Computed values

We ran PBEsol ΔSCF on r2SCAN+rVV10 geometries on a C atom (bonded to 2 H, O and C; one of 3 alike) of intact adsorbed (3-aminopropyl)triethoxysilane on clean Mo(110) surface (θ = 0.65 nm⁻²) (remark: not checked against measurements) and found that its core-level C 1s binding-energy shift (relative to C bonded to 2 H, O and C in gaseous APTES, after adding the adsorbate-free surface's work function) is -0.61 eV.